First-principles data

1. Mg6TiO8 (Fm-3m), neutral H interstitial, 30-atom cell, from the pure elements: GGA-PBEsol energy of formation 1.49 eV
2. NiZnAs (F4̄3m), Al at the Zn position (AlZn), substitution level 1/8: MS-PBEl (remark: doubtful: it includes the strain energy of another functional's geometry) substitutional energy -0.85 eV
3. NaMn₃O₆ (C2/m), (100)-oriented surface, 9.4 Å thin film: r²SCAN maximum local spin moment 3.626 μ_B
4. W3Mo2S10 (Cm), sheet, 1 layer: r2SCAN+D3(BJ)-ATM ionization potential 6.01 eV
5. LaFeSi₂ (Cmcm), (100)-oriented surface, 10.3 Å thin film: HSE (remark: doubtful: it includes the strain energy of another functional's geometry) specific surface energy 0.44 J/m²
6. TiV5 (C2/m), (110) surface, 14.5 Å film: r²SCAN mean NN distance 2.444 Å, separation of the film's two opposite outermost atomic planes 12.95 Å, min. internuclear distance 2.322 Å
7. In₃VO₄ (Imm2): GGA-PBEsol harmonic mean of the directional hole effective masses 0.374 m_0
8. TiPd2Sb (P4/mmm), As substituting for Sb, 1 in 8: HISS average DOS within approximately ±0.4 eV of the Fermi level 0.391 states/eV per atom
9. La3Ru2Sn7 (P2/m), Pb substituting for Sn (site 3 of 4), 1 in 14: rev-vdW-DF2 average DOS within approximately ±0.4 eV of the Fermi level 0.607 states/eV per atom
10. ScHfZn2 (Fm-3m), (110) surface, 9.3 Å film: GGA-PBEsol electron work function 4.07 eV
11. CsBeCl₃ (C2/m), (110)-oriented surface, 7.0 Å thin film: HSE12 computed smallest valence-to-conduction band gap at the same k-point 6.819 eV
12. CoAu₂Zn₅, (100)-oriented film, ≈8-Å-thick layer, indices in the ordered crystal's lattice basis: SOGGA electron work function 4.41 eV